DFT results

At the DFT-r2SCAN level, a (100) slab of AgCu2PSe4 in I-42m (5.7 Å slab) shows a surface energy γ of 0.41 J m-2.

According to DFT-r2SCAN, a (010) slab of Pd6NiAl2 in Fmmm (10.3 Å slab) has a surface energy γ of 1.50 J m-2.

At the vdW-DF3-opt1 level, a (010) slab of Pt2B in Pnnm (11.2 Å slab) (remark: doubtful: it includes the strain energy of another functional's geometry) shows a surface energy γ of 2.32 J m-2.

According to MACE-MPA-0 (machine-learned potential), the (001) surface of YScPd in Pnma (8.3 Å film) has a surface energy γ of 0.98 J m-2.

At the DFT-HSE06 level, a (110) slab of YPdAuIn in F-43m (4.8 Å slab) (remark: doubtful: it includes the strain energy of another functional's geometry) shows a surface energy γ of 0.97 J m-2.

At the DFT-PBEsol level, a (11-20) slab of CsTiO6I in P312 (10.4 Å slab) shows a surface energy γ of 0.55 J m-2.

At the SevenNet-l3i5+D3(BJ) (machine-learned potential) level, a (0001) slab of alpha-gallium oxide in R-3c (6.7 Å slab) shows a surface energy γ of 1.13 J m-2.

At the N12 level, a (010) slab of Hf2Au8Zn in Immm (9.8 Å slab) (remark: doubtful: it includes the strain energy of another functional's geometry) shows a surface energy γ of 1.27 J m-2.

According to DFT-r2SCAN, a (11-20) slab of Na3SmBr6 in R-3 (3.7 Å slab) has a surface energy γ of 0.17 J m-2.

According to DFT (LDA), a (10-10) slab of CaCu2Al in P63/mmc (3.6 Å slab) (remark: doubtful: it includes the strain energy of another functional's geometry) has a surface energy γ of 1.79 J m-2.

At the DFT-HSE06 level, a (11-20) slab of EuAuAs in P63/mmc (6.6 Å slab) (remark: doubtful: it includes the strain energy of another functional's geometry) shows a surface energy γ of 0.90 J m-2.

According to DFT-HSE06, a (010) slab of Zr3C2O in C2/m (4.9 Å slab) (remark: doubtful: it includes the strain energy of another functional's geometry) has a surface energy γ of 2.50 J m-2.